oxygen-containing Σ = 5 (001) twist boundary in face-centred cubic Rh, 1.38 at/nm² of solute by r²SCAN (remark: this method missed its lab check) -> min. E$_{seg}$, E(most stable segregation site) − E(most stable site in bulk Rh) -1.34 eV